Calculated properties

According to HSE06 on r2SCAN geometries, an H on metal at an O vacancy holding one H (charge +1) in non-crystalline In–Ga–Zn oxide with [In]:[Ga]:[Zn] = 3:2:1 (remark: such values missed their lab check, which had only other elements; a learned potential made the glass; some sites include a lasting rearrangement of the glass) has an average absolute value of C_Q(²H) across 25 sites of 0.056 MHz, a magnitude of the ²H NQCC C_Q, lowest of 25 sites of 0.021 MHz, a max. absolute ²H QCC (C_Q, 25 sites) of 0.091 MHz, a ²H NQCC (C_Q) magnitude scatter (1σ, N = 25 sites) of 0.020 MHz, a ²H quadrupole coupling constant magnitude C_Q averaged over the 3 sites where the ²H bonds to 1 Ga and 1 Zn of 0.082 MHz and an average absolute quadrupolar coupling constant C_Q of H-2, 7 sites bonded to 2 In of 0.043 MHz. At the r2SCAN level, an H on metal at an O vacancy holding one H (charge -1; with two electrons trapped on metals) in amorphous form of InGaZnO4 (remark: such values missed their lab check, which had only other elements; a learned potential made the glass; most sites may ionize in a larger cell; some sites aren't minima in HSE06; some sites include a lasting rearrangement of the glass; most sites are probably less stable than at charge +1) shows an average absolute value of C_Q(²H) across 66 sites of 0.066 MHz, a magnitude of the ²H NQCC C_Q, lowest of 66 sites of 0.028 MHz, a max. absolute ²H QCC (C_Q, 66 sites) of 0.102 MHz, a ²H NQCC (C_Q) magnitude scatter (1σ, N = 66 sites) of 0.016 MHz, an average absolute quadrupolar coupling constant C_Q of H-2, 7 sites bonded to 1 Ga of 0.077 MHz and a ²H quadrupole coupling constant magnitude C_Q averaged over the 14 sites where the ²H bonds to 1 Ga and 1 Zn of 0.071 MHz. According to HSE06 on r2SCAN geometries, an H on metal at an O vacancy holding one H (charge -1; with two electrons trapped on metals) in amorphous Ga-Zn oxide (Ga:Zn = 1:1) (remark: such values missed their lab check, which had only other elements; a learned potential made the glass; some sites may ionize in a larger cell; some sites aren't minima in HSE06; some sites include a lasting rearrangement of the glass) has an average absolute value of C_Q(²H) across 27 sites of 0.072 MHz, a magnitude of the ²H NQCC C_Q, lowest of 27 sites of 0.044 MHz, a max. absolute ²H QCC (C_Q, 27 sites) of 0.092 MHz, a ²H NQCC (C_Q) magnitude scatter (1σ, N = 27 sites) of 0.012 MHz, an average absolute quadrupolar coupling constant C_Q of H-2, 3 sites bonded to 1 Ga of 0.078 MHz and an average absolute quadrupolar coupling constant C_Q of H-2, 4 sites bonded to 2 Ga of 0.082 MHz. According to HSE06 on r2SCAN geometries, an H on metal at an O vacancy holding one H (charge -1; with two electrons trapped on metals) in gallium zinc oxide (amorphous, 1 Ga per 2 Zn) (remark: such values missed their lab check, which had only other elements; a learned potential made the glass; some sites may ionize in a larger cell; some sites include a lasting rearrangement of the glass; most sites are probably less stable than at charge +1) has an average absolute quadrupolar coupling constant C_Q of H-2, 3 sites bonded to 1 Zn of 0.071 MHz and an average absolute quadrupolar coupling constant C_Q of H-2, 9 sites bonded to 2 Zn of 0.058 MHz. At the HSE06 on r2SCAN geometries level, an H on metal at interstitial H (charge -1) in non-crystalline In–Ga–Zn oxide with [In]:[Ga]:[Zn] = 1:3:2 (remark: such values missed their lab check, which had only other elements; a learned potential made the glass; some sites aren't minima in HSE06; some sites include a lasting rearrangement of the glass; most sites probably have a lower form) shows an average absolute value of C_Q(²H) across 31 sites of 0.060 MHz, a magnitude of the ²H NQCC C_Q, lowest of 31 sites of 0.025 MHz, a max. absolute ²H QCC (C_Q, 31 sites) of 0.104 MHz, a ²H NQCC (C_Q) magnitude scatter (1σ, N = 31 sites) of 0.019 MHz, an average absolute quadrupolar coupling constant C_Q of H-2, 5 sites bonded to 1 Ga of 0.075 MHz and a ²H quadrupole coupling constant magnitude C_Q averaged over the 6 sites where the ²H bonds to 1 Ga and 1 Zn of 0.069 MHz.